Calculated properties

Within r2SCAN + SOC, OsHCl6 [P-1, no. 2] is found to have a local orbital moment on Os with [−0.15 0.70 1] as the spin quantisation axis of -0.008 Bohr magnetons and a local orbital moment on Os with [1 −0.41 −0.41] as the spin quantisation axis of -0.028 Bohr magnetons. Within r2SCAN + SOC, ScTaFeRu intermetallic [P4mm, no. 99] is found to have an orbital magnetic moment of scandium with spins along [110] of -0.004 Bohr magnetons and an orbital magnetic moment of tantalum with spins along [110] of -0.013 Bohr magnetons. Ti6VNi5 [P2/m] was studied in r2SCAN + SOC, where its local orbital moment on V with [1 0 −0.06] as the spin quantisation axis equals -0.015 Bohr magnetons. the iron cobalt germanide FeCo4Ge [C2/m, no. 12] was studied in r2SCAN + SOC, where its local orbital moment on Fe with [−0.08 0 1] as the spin quantisation axis equals 0.050 Bohr magnetons and its orbital magnetic moment of iron with spins along the b axis equals 0.048 Bohr magnetons. Ni5RhGa2 [Pbam] was studied in r2SCAN + SOC, where its Rh orbital moment for magnetization along the c axis equals 0.011 Bohr magnetons and its orbital magnetic moment of rhodium with spins along the b axis equals 0.018 Bohr magnetons. Mn2CuGa4 intermetallic [I4/mmm, no. 139] was studied in r2SCAN + SOC, where its Mn orbital moment for magnetization along the c axis equals 0.012 Bohr magnetons and its Mn orbital moment for magnetization along the a axis equals 0.014 Bohr magnetons. Within r2SCAN + SOC, NiRhPtAl intermetallic [I-4m2, no. 119] is found to have a Rh orbital moment for magnetization along the c axis of 0.012 Bohr magnetons, an Al orbital moment for magnetization along the c axis of -0.003 Bohr magnetons, a Ni orbital moment for magnetization along the a axis of 0.044 Bohr magnetons and a Rh orbital moment for magnetization along the a axis of 0.030 Bohr magnetons. the tantalum chromium aluminum carbide Ta3CrAl2C2 [P3m1, no. 156] was studied in r2SCAN + SOC, where its Cr orbital moment for magnetization along the c axis equals 0.012 Bohr magnetons and its Cr orbital moment for magnetization along the a axis equals 0.023 Bohr magnetons. Within r2SCAN + SOC, Co3Ni3Pt intermetallic [P63/m, no. 176] is found to have a Pt orbital moment for magnetization along the c axis of 0.096 Bohr magnetons, a Co orbital moment for magnetization along the a axis of 0.073 Bohr magnetons and a Pt orbital moment for magnetization along the a axis of 0.098 Bohr magnetons. Within r2SCAN + SOC, Rh2VGe [I4/mmm] is found to have a Rh orbital moment for magnetization along the c axis of 0.002 Bohr magnetons, an orbital magnetic moment of rhodium with spins along [1 −1 0] of -0.001 Bohr magnetons and an orbital magnetic moment of vanadium with spins along [1 −1 0] of 0.008 Bohr magnetons. Within r2SCAN + SOC, Zr2TiSn [P4/mmm] is found to have a Ti orbital moment for magnetization along the c axis of -0.027 Bohr magnetons and a Ti orbital moment for magnetization along the a axis of -0.032 Bohr magnetons. LiLa2FeO6 [R-3] was studied in r2SCAN + SOC, where its local orbital moment on Fe with [0.58 −0.35 1] as the spin quantisation axis equals 0.005 Bohr magnetons and its local orbital moment on Fe with [−0.79 1 0.21] as the spin quantisation axis equals 0.007 Bohr magnetons.